Simulation summary

Compound	Space group	Case	Functional	Remark	Result
beta-Ga2O3	C2/m	defect pair of a F substitutional on O and a Ca substitutional on Ga, global-minimum configuration found for each charge state	HSE06	not checked against measurements	(+1/0) thermodynamic transition level above the valence band edge 0.46 eV; pressure coefficient of the energy separation from the VBM up to the (+1/0) level -6 meV/GPa; pressure coefficient of the energy separation from the (+1/0) level up to the CBM 53 meV/GPa
rock-salt PbSe	Fm-3m	interstitial W	DD-RSH-CAM	a lower state may be missing; spin-orbit coupling matters here, and is left out; less sure for a partly filled d or f shell; this method missed its lab check	(+4/+3) thermodynamic transition level above the valence band edge 0.36 eV; (+4/+3) thermodynamic transition level below the conduction band edge 0.18 eV
4H-SiC	-	defect pair of a H interstitial defect and a Ge substitutional on Si, quasi-cubic (k) Si site, total magnetic moment 0 μB for q = +1 and 1 μB for q = 0, metastable configuration for q = +1	DD-r2SCAN	one charge is never the lowest (negative U)	(+1/0) thermodynamic transition level above the valence band edge 2.46 eV; (+1/0) thermodynamic transition level below the conduction band edge 1.04 eV
Cu2O	Pn-3m	N on O's site, net spin 1 μB at charge 0 and 0 μB at charge -1	r2SCAN	this method missed its lab check	(0/-1) thermodynamic transition level above the valence band edge 0.28 eV; (0/-1) thermodynamic transition level below the conduction band edge 0.51 eV
adsorbed In atom (In_ad) on free-standing monolayer 1T-HfSe2	-	-	r2SCAN+rVV10 + spin-orbit coupling	a shallow level, mostly set by the cell's size; depends on the cell's size; such values missed their lab check	(+1/0) thermodynamic transition level above the valence band edge 0.58 eV; (+1/0) thermodynamic transition level below the conduction band edge 0.20 eV; vacuum-aligned ε(+1/0) -5.13 eV
wurtzite GaN	P63mc	P on N's site next to interstitial Ga, in its lowest form at each charge	DD-r2SCAN	not checked against measurements	(+3/+1) thermodynamic transition level above the valence band edge 2.26 eV; pressure coefficient of the energy separation from the VBM up to the (+3/+1) level 13 meV/GPa; pressure coefficient of the energy separation from the (+3/+1) level up to the CBM 25 meV/GPa
bixbyite Y2O3	-	Ti substitutional on Y, at the Y site with 6 O neighbors (average distance 2.28 Å), spin moment 1 μB in the 0 charge state and 2 μB in the -1 charge state	DD-r2SCAN	-	(0/-1) thermodynamic transition level above the valence band edge 5.86 eV; (0/-1) thermodynamic transition level below the conduction band edge 0.95 eV
CaF2	Fm-3m	Na on Ca's site next to interstitial H, in its lowest form at each charge	DD-r2SCAN	not checked against measurements	(+1/0) thermodynamic transition level above the valence band edge 2.76 eV; pressure coefficient of the energy separation from the VBM up to the (+1/0) level -15 meV/GPa; pressure coefficient of the energy separation from the (+1/0) level up to the CBM 86 meV/GPa
monoclinic ZrO2	-	vanadium substitutional on Zr, overall spin moment 0 μB when the defect charge is +1, 1 μB when it is 0	DD-r2SCAN	-	(+1/0) thermodynamic transition level above the valence band edge 2.02 eV; (+1/0) thermodynamic transition level below the conduction band edge 3.99 eV
monoclinic As2Se3	P21/c	Rh on As's site, on the 4e site with 3 Se neighbours at a mean 2.42 Å	G₀W₀@r2SCAN + r2SCAN+rVV10 relaxation energies	less sure for a partly filled d or f shell; a charge may not be stable; not converged with the cell's size; not checked against measurements	(-1/-3) thermodynamic transition level above the valence band edge 1.95 eV
zinc-blende CdS	F-43m	Pd substitutional on Cd	r2SCAN with HSE06 band edges	less sure for a partly filled d or f shell	(+1/0) thermodynamic transition level above the valence band edge 0.71 eV; (+1/0) thermodynamic transition level below the conduction band edge 1.40 eV; (0/-1) thermodynamic transition level above the valence band edge 1.70 eV; (0/-1) thermodynamic transition level below the conduction band edge 0.41 eV
Ge-I	-	defect pair of a single vacancy and substitutional S, global-minimum configuration found for each charge state	HSE06	the spin is unsure	(+1/0) thermodynamic transition level above the valence band edge 0.03 eV; pressure coefficient of the energy separation from the VBM up to the (+1/0) level -4 meV/GPa; pressure coefficient of the energy separation from the (+1/0) level up to the CBM 54 meV/GPa
V atom dissolved interstitially in amorphous Si3N4	-	average of the lowest-energy sites of the cells	r2SCAN	not checked against measurements; a learned potential made the glass; the guest binds to a flaw of the glass in some cells	(+3/+2) thermodynamic transition level above the valence band edge 0.47 eV; (+2/0) thermodynamic transition level above the valence band edge 1.47 eV
C	Fd-3m	substitutional Cl, overall spin moment 2 μB when the defect charge is -1, 1 μB when it is -2	HISS	this method missed its lab check	(-1/-2) thermodynamic transition level above the valence band edge 5.83 eV; (-1/-2) thermodynamic transition level below the conduction band edge 0.19 eV
alpha-As2Te3	-	Mn substitutional on As, at the 4i position with 6 Te nearest neighbours at 2.88 Å on average	HSE06	spin-orbit coupling matters here, and is left out; may be too deep; less sure for a partly filled d or f shell; this method missed its lab check	(0/-1) thermodynamic transition level above the valence band edge 0.13 eV; (0/-1) thermodynamic transition level below the conduction band edge 0.60 eV
alpha-Al2O3	R-3c	As substitutional on O, overall spin moment 0 μB when the defect charge is +5, 1 μB when it is +4	DD-r2SCAN	it has rearranged away from the named sites; an unsure charge correction	(+5/+4) thermodynamic transition level above the valence band edge 3.05 eV; (+5/+4) thermodynamic transition level below the conduction band edge 7.10 eV